monoclinic HfO2 (P21/c), Ti on Hf's site next to interstitial F, charge -2, spin 1/2, about C1 symmetry, nucleus: Hf with 7 O at 2.02 to 2.27 Å, 3.34 Å from the atom with the most spin by r2SCAN on HSE06 geometries -> net spin on the atom (in its Voronoi cell) 0.002 electrons
4H-CSi (P6$_{3}$mc), point defect $\mathrm{Pd_{Si}}$, 4H polytype, charge -2, spin 1, on the hexagonal site of Si, about C3v symmetry, nucleus: Si with 4 C at 1.80 to 1.90 Å, 3.08 Å from the atom with the most spin, mean of 3 alike by PBEsol on HSE06 geometries (remark: the ground state is unsure) -> net spin on the atom (in its Voronoi cell) 0.011 electrons